Computed values

Within LAK on r2SCAN geometries, an O atom (bonded to 1 In and 2 Ga; 2.95 Å from the defect) at interstitial H (charge +1; as a hydroxyl; nearest metals Ga at 2.3 Å, In at 2.4 Å, Ga at 2.6 Å, In at 3.0 Å and In at 3.4 Å) in amorphous indium-gallium oxide (2:1 In:Ga) (remark: such values missed their lab check; a learned potential made the glass) is found to have an electric quadrupole coupling constant C_Q of the O-17 nucleus of 5.28 MHz.
Within r2SCAN molecular dynamics, one impact of a neutral 25 eV Kr atom on reconstructed amorphous SiO2 with F (incident along the normal, aimed at a point 0.1 Å from the highest Si atom, on a line that passes 0.89 Å from F 0.8 Å above the top and 0.10 Å from Si 0.4 Å below the top, slab at 0 K) (remark: not checked against measurements; one trajectory, not a mean; a learned potential made the glass) is found to have a number of lost slab bonds between the atoms that remain, after relaxing of 1 and a newly formed bond count in the slab among the atoms that remain, after relaxation of 2.
Within DD-PBE0 on HSE06 geometries, the hydrogen–fluorine complex (H_i–F_O) in zircon-type ZrSiO4 (charge -1, spin 1/2, about C1 symmetry, nucleus: Si with 1 H at 1.46 Å, 3 O at 1.65 to 1.68 Å and 1 F at 1.96 Å, 3.63 Å from the atom with the most spin) (remark: the isotropic part lacks core polarization) is found to have an A_iso(²⁹Si) of -61.9 MHz and an anisotropic HF interaction constant b for ²⁹Si (defined by A∥ = a + 2b) of -1.86 MHz.
Within rev-vdW-DF2//r2SCAN+rVV10, the reaction SiH2I2(g) → SiH2I* + I* (dissociative adsorption; SiH2I goes to the Ge rest atom and I to the Ge adatom) at an adatom and the nearest rest atom (bare Ge and bare Ge) on 2×2 adatom structure of clean Ge(111) (1.66 nm² cell) (remark: not checked against measurements) is found to have an E_ads of the unreacted molecule (negative = bound) of -0.52 eV and a reaction energy with the separated reactants as the zero of energy, to the product of -1.35 eV.
An O atom (bonded to 1 Ga and 2 Zn; 2.72 Å from the defect) at interstitial H (charge -1; as H on metal; nearest metals Zn at 1.6 Å, Zn at 1.8 Å, Ga at 2.5 Å, Zn at 3.1 Å and Zn at 3.3 Å) in amorphous In-Ga-Zn-O (In:Ga:Zn = 1:3:6) was studied in r2SCAN meta-GGA (remark: not checked against measurements; a learned potential made the glass; usually not the lowest form at this charge; without the cell's charged background, about 0.2 eV higher per unit of positive charge; with the core hole its sign may differ), where its initial-state O 1s binding energy relative to the average for oxygen in the defect-free film equals -0.54 eV and its O 1s binding energy shift without final-state effects, relative to the same atom in the absence of the defect equals -0.38 eV.
An ordered monolayer of the carboxylic acid C8H8O2 (R-COOH → RCOO* + H*, R = benzyl, H* on a surface anion) on rutile TiO2, clean (110) surface (5.23 molecules per nm², 2 per cell) was studied in optB88-vdW on rev-vdW-DF2 geometries (remark: not checked against measurements; sensitive to the slab's thickness; not every molecule is bonded to the surface; protons moved, so the layer isn't quite the equation's product), where its ΔE_rxn per molecule (vs uncoated surface + gas, negative if favourable) equals -1.82 eV.
The nitrogen–magnesium complex (N_O–Mg_Hf) in ordered Hf0.5Zr0.5O2 in Pc, monoclinic (polar orthorhombic phase, Hf and Zr in alternate (001) planes, charge +2, spin 1/2, on the O site with 2 Hf and 1 Zr at a mean 2.11 Å, about C1 symmetry, nucleus: Zr with 7 O at 2.09 to 2.29 Å, 3.02 Å from the atom with the most spin) was studied in HSE06 hybrid DFT (remark: the isotropic part is numerically unsure by about 3 MHz; the isotropic part lacks core polarization), where its zirconium-91 principal hyperfine coupling (smallest in magnitude) equals -17.9 MHz, its ⁹¹Zr principal hyperfine coupling constant of intermediate magnitude equals -18.1 MHz and its zirconium-91 principal hyperfine coupling (largest in magnitude) equals -27.9 MHz.
Ge–H oxidation in Ge(SiH3)2(OH)–H (SiGe cluster model) by H2O2(aq) (3 further explicit waters, etchant at 1 mol/L, multistep oxidation) was studied in r2SCAN-D4/SMD//B3LYP-D4 (remark: this method missed its lab check; ωB97M-V's barriers for Ge and SiGe are far above those from measured etch rates), where its Gibbs free energy barrier at 25 °C (largest rise from the reactants or any preceding minimum) equals 114.2 kJ/mol and its log10 of the pseudo-first-order Eyring rate constant per bond in s⁻¹ at 25 °C and 1 mol/L etchant equals -7.2.
Within a collision-limit estimate on r2SCAN-D4//PBE0-D3(BJ), the gas-phase reaction AlMeCl2(C2H4) → AlMeCl2 + C2H4 (remark: not checked against measurements) is found to have a log10 of an upper bound on the high-pressure rate constant in s⁻¹ at 200 °C of 12.5.
Within DD-RSH-CAM, substitutional arsenic on the selenium site (As_Se) in cubic ordered Mg0.125Zn0.875Se in F-43m, cubic (an ordered alloy, on the 16e site with 4 Zn neighbours at a mean 2.47 Å) is found to have a d_NN(As–Se) at q = +3 of 2.43 angstrom, a magnitude of the As displacement from its lattice site for defect charge +3 of 1.45 angstrom, a d_NN(As–Zn) at q = +1 of 2.41 angstrom, a magnitude of the As displacement from its lattice site for defect charge +1 of 0.74 angstrom, a d_NN(As–Zn) at q = 0 of 2.43 angstrom and a magnitude of the As displacement from its lattice site for defect charge 0 of 0.09 angstrom.
Within optB88-vdW on rev-vdW-DF2 geometries, an ordered monolayer of the amine C10H6F17N (R-NH2 → RNH2*, R = 1H,1H,2H,2H-perfluorodecyl) on bare Co(0001) (2.72 molecules per nm², 1 per cell) (remark: not checked against measurements; noisy by about 0.05 eV) is found to have a φ (uncoated substrate) of 5.23 eV.
Within r2SCAN ΔSCF on HSE06 geometries, an O atom (bonded to 2 Si at 1.60 to 1.61 Å with an angle of 142°; 3.5 Å from the defect's centre; 4.2 Å into the amorphous Si4O5N2 from the other interface) at an N dangling bond (backed by two Si) with O in place of the N (charge 0; 3.6 Å into the amorphous Si4O5N2 from the interface) in a stack of Si4O5N2 on Si(001) (remark: atoms' shifts narrowly missed their lab check; one small model of the interface) is found to have an O 1s BE shift (reference: mean peak position inside the amorphous Si4O5N2, defect absent) of -0.20 eV.
The reaction AsH2C(CH3)3(g) → AsHC(CH3)3* + H* (dissociative adsorption; AsHC(CH3)3 goes to the Ga atom and H to the P atom) at the two atoms of one dimer (bare Ga and bare P) on clean GaP(001)-2×4 with mixed dimers (2.36 nm² cell) was studied in RPBE//r2SCAN+rVV10 (remark: r2SCAN+rVV10 missed its lab check on barriers), where its barrier height ΔE‡ referenced to the adsorbed reactant state equals 0.76 eV, its E(TS) − E(separated reactants) equals 0.55 eV and its activation barrier for the reverse reaction equals 1.02 eV.
Within r2SCAN+rVV10, the band of the rock of CH3 bonded to N (mixed with the rock of CH3 bonded to C; the lower in wavenumber of 2 such; 2 modes per cell) at the reacting site after the step Si-H* + Hf(NEtMe)4 → Si-NEtMe* + HfH(NEtMe)3 on Si(100)-(2×1), with one H on each dimer atom (1.2 nm² cell) (remark: not checked against measurements; the product may have lower forms) is found to have an IR intensity per cell with the field normal to the surface of 2.2 km/mol.
Within r2SCAN meta-GGA, a Ta atom (bonded to 6 N at 2.24 to 2.30 Å and 1 Ta at 2.79 Å; 2.2 Å into the electrode from the electrode's outer plane) in a stack of TaN(001)/a-Al2O3/TaN(001) stack (remark: one small model of the interface; the stack has a lower, rebuilt form) is found to have a Bader charge on Ta in the ground state of 1.58 e.
interstitially incorporated Ru in amorphous La2Hf2O7 (charge 0, mean over cells' lowest sites) was studied in r2SCAN meta-GGA (remark: a learned potential made the glass), where its net Bader charge of Ru equals 0.15 e and its total magnetic moment equals 0.0 Bohr magnetons.
An O atom (bonded to 4 Zn; 3.67 Å from the defect) at an O vacancy (charge +2; the missing O was bonded to 1 Ga and 2 Zn; nearest metals Ga at 1.8 Å, Zn at 2.1 Å, Zn at 2.5 Å, Zn at 3.2 Å and Zn at 3.6 Å) in amorphous gallium-zinc oxide (1:5 Ga:Zn) was studied in r2SCAN meta-GGA (remark: such values missed their lab check; a learned potential made the glass), where its electric quadrupole coupling constant C_Q of the O-17 nucleus equals 1.60 MHz and its asymmetry η_Q of the quadrupole coupling tensor equals 0.59.
Within HISS, near-interfacial oxygen vacancy in the HfO2/Si(001) system (6.5 Å into the amorphous HfO2 from interface 1, the upper (001) face of Si against HfO2, total charge 0, reaction: the O vacancy + H2 → 2 H on its cations) (remark: one path at one site in one model; the H2 is bound to the site; a doubtful saddle; no saddle lies above both ends; not checked against measurements) is found to have a reverse reaction barrier of 2.20 eV.
Within PBE0-D3(BJ)//ωB97X-D3(BJ), Mo(NH2)2F4 + NH3 → Mo(NH2)3F3 + HF (gas-phase protonolysis) (remark: the same calculation in ωB97M-V missed its lab check on activation energies) is found to have an enthalpic barrier at 298 K from infinitely separated reactants along the singlet reaction path of 44.9 kJ/mol.
Within LAK + Landauer transport, Ag solute at the (11-21)[1-100] STGB in hcp Ru (substituting for Ru, 4.77 solute atoms per nm²) (remark: the same calculation in r2SCAN missed its lab check on pure metals' clean boundaries; may not be converged) is found to have a solute-induced increase in specific grain boundary resistance of 0.313 fΩ m², a RA of 0.711 fΩ m², a mean electron reflection probability of 52.8 % and a specific Landauer conductance (per unit area) of 0.7428 ×10¹⁵ S/m².
Mg-Hf co-doped wurtzite AlN with 8.33% Mg and 8.33% Hf on the cation sites ((0001) film at 0% biaxial strain, one quasi-random Al40Mg4Hf4N48 cell) was studied in r2SCAN+rVV10, where its mean atomic charge of Mg from Bader analysis equals 1.70 e.
A Zn atom (bonded to 4 O at 1.88 to 2.22 Å; 2.3 Å from the defect's centre; 1.5 Å into the amorphous InGa3Zn2O8 from the interface) at interstitial H (charge +1; 0.9 Å into the amorphous InGa3Zn2O8 from the interface) in a stack of amorphous Al2O3 on an amorphous InGa3Zn2O8 substrate was studied in HSE06 ΔSCF (remark: atoms' shifts narrowly missed their lab check; one small model of the interface), where its Zn 2p BE shift (reference: mean peak position inside the amorphous InGa3Zn2O8, defect absent) equals 1.08 eV.
Within DD-PBE0 on HSE06 geometries, the titanium–tin complex (Ti_Hf–Sn_Hf) in baddeleyite-type HfO2 (charge +1, spin 1/2, about C1 symmetry, nucleus: Ti with 7 O at 1.89 to 2.24 Å, part of the defect, 2.06 Å from the atom with the most spin) is found to have a Voronoi atomic spin population ρ of -0.035 electrons.
MoO2Cl2 + CH3SH → MoO2(CH3S)Cl + HCl (gas-phase protonolysis) was studied in transition-state theory with Eckart tunneling on CCSD(T)//ωB97X-D3(BJ) (remark: the same calculation in ωB97M-V missed its lab check on rates; its basis overbinds saddles with such heavy atoms, so the barrier is probably too low), where its log10 k_HPL at 100 °C (k in cm³/molecule/s) equals -22.3, its log10 k_HPL at 200 °C (k in cm³/molecule/s) equals -20.7, its log10 k_HPL at 300 °C (k in cm³/molecule/s) equals -19.6 and its log10 k_HPL at 400 °C (k in cm³/molecule/s) equals -18.7.